First-principles data

U<sub>2</sub>AsON [P3m1] by DFT-r2SCAN → R at λ = 450 nm 36 %, R at λ = 550 nm 36 %, R at λ = 633 nm 34 %, R at λ = 650 nm 33 %
Y<sub>4</sub>AuAl<sub>12</sub> [Im-3m] by DFT-r2SCAN → R at λ = 450 nm 61 %, R at λ = 550 nm 62 %, R at λ = 633 nm 59 %, R at λ = 650 nm 59 %